First-principles data

Formula & Space group & System & Theory & Result \\
\hline
MgTaCu2 intermetallic & P4/mmm & cell parameters taken from MgTaRu2 & MACE-MPA-0 (machine-learned potential) & lowest optical phonon at the zone centre (negative if imaginary) 112.2 cm⁻¹ \\
SrMgAgSn2 intermetallic & I-4m2 & - & AM05 & volume 26.0 Å³/atom \\
HfTaB4 (hafnium tantalum boride) & Pmmm & - & mBEEF & volume 9.3 Å³/atom \\
Co4Ni2Pt3 intermetallic & C2/m & - & DFT (r2SCAN) & net magnetic moment 1.10 μB/atom \\